According to r²SCAN+rVV10, K2CuNbSe4 (Fddd) has a density of 4.03 g/cm^3, a ΔE vs. competing phases of 8 meV per atom and an E_coh of 4.02 eV/atom.

According to r2SCAN, tetragonal LaNi2Si2 (I4/mmm, tetragonal) has a heat of formation of -0.8 eV/atom.

At the r²SCAN+rVV10, averaged at 300 K level, orthorhombic NaInSnO4 (Pnma, orthorhombic) shows an avg. m_h* of 2.99 m_e.

At the r2SCAN level, half-Heusler TaPtGa shows a density of 13.58 g/cm^3, a ΔE vs. competing phases of -90 meV per atom and an E_coh of 6.18 eV/atom.

At the r2SCAN level, spinel cadmium indium oxide shows a hydrogenic donor ionization energy E_D of 29.67 meV, an effective donor Bohr radius a_D of 23.4 Å and a total (electronic + ionic) dielectric constant ε_0 for screening of a point charge of 10.3.

At the r²SCAN+rVV10 level, trigonal Tl4V2O7 (thallium pyrovanadate) (P-3m1, trigonal) shows a heat of formation of -1.9 eV/atom.

According to our DFT code (PBEsol), Si: the Si(001) surface with 1 B, 1 Cl and 2 Si added, structure 1c4535 has an E − E_initial of -0.39 eV.

At the r²SCAN+rVV10 level, monoclinic KCu(OH)2 (P21/c, monoclinic) shows a density of 2.91 g/cm^3, a ΔE vs. competing phases of 79 meV per atom and an E_coh of 3.66 eV/atom.

According to r²SCAN+rVV10, trigonal ZnSiCl (P-3m1, trigonal) has a heat of formation of -0.6 eV/atom.

According to r2SCAN, the (411) surface of Er5Pt3 (I4/mcm) has an E_vac − E_F of 3.1 eV.

According to r²SCAN+rVV10, the neutral point defect V(S) in trigonal ZrSnS4 (P-3m1, trigonal) has a change in net magnetic moment per vacancy of 0.00 μB.

At the DFT code (PBEsol) level, HfO2: monoclinic HfO2 with 1 N and 1 O added, in charge state −1, structure c2ba30 shows an E − E_initial of -0.44 eV.

At the r2SCAN level, K2TiTeO6 (R3) shows a magnetic moment per atom of 0.0 Bohr magnetons per atom.

According to r2SCAN, the (201) surface of SrPt3P (P4/nmm) has a surface formation energy of 0.9 J m⁻².

At the VASP (PBEsol with hybrid band edges) level, Zn-doped (10^15 cm⁻³) InSe alloyed with 20% GaSe and grown at 325 °C with an anion share of 0.6 (remark: in holes, at the solubility limit) shows a log10 of the maximum achievable doping in cm⁻³ of 13.64.

According to our DFT code (r²SCAN), Nb-doped WS2 (10^18 cm⁻³) grown at 1100 °C with an anion share of 0.65 has a log₁₀(p/cm⁻³) of 17.55, an acceptor level E_A of 0.110 eV, a decimal logarithm of the solubility in atoms per cubic centimetre of 20.78 and a dopant supersaturation of -1.38 eV.

At the Quantum ESPRESSO (PBE, equivalent core) level, the +2% strained Br-Si-NH-Si-F dimer structure shows a Si 2p CLS (right atom) of 1.56 eV.

According to r2SCAN, the (21-30) surface of covellite CuS (P63/mmc) has a surface formation energy of 0.5 J m⁻².

According to r²SCAN+rVV10, a (1 1 0) slab of cubic AcPd2Pb (Fm-3m, cubic) has an E_vac − E_F of 2.8 eV.

According to r2SCAN, AlN (R-3) has a heat of formation of -1.4 eV/atom. In experiments on AlN (hexagonal, P63mc), the formation enthalpy is -318 kJ/mol (298.15 K).

According to r²SCAN+rVV10, a (0 6 1) slab of orthorhombic tungsten diphosphide has a surface formation energy of 2.1 J m⁻².

According to r²SCAN+rVV10, a (2 2 1) slab of cubic BaBi3 (Pm-3m, cubic) (another cut) has a surface formation energy of 0.6 J m⁻².

At the HSE06+D3 level, orthorhombic Pb2HfO6 (Pbcn, orthorhombic) shows a heat of formation of -1.7 eV/atom.

According to r²SCAN+rVV10, antiperovskite YPd3B has a density of 8.90 g/cm^3, a ΔE vs. competing phases of 156 meV per atom, an E_coh of 5.42 eV/atom and a density of states at the Fermi energy of 0.47 per eV per atom.